Calculations on a metal with a share of the trapped electrons at interstitial H (charge -1; with two electrons trapped on metals) in amorphous InZnO_x (In/Zn = 5/1) with LAK ΔSCF on r²SCAN geometries (remark: not checked against measurements; a learned potential made the glass; most sites may ionize in a larger cell; most sites include a lasting rearrangement of the glass; most sites are probably less stable than at charge +1) yield an In 3d ΔBE spread (1σ over the 13 selected sites that are In) of 0.22 eV.

With one-shot HSE06 on r²SCAN+rVV10 orbitals and geometries, we obtain for a free-standing (100) film of 8 cation layers cut from rock salt (Fm-3m) GaN (bare) (remark: not checked against measurements; the k-mesh can miss a band edge) an EA (bulk band edge, mean of both faces) of 3.55 eV.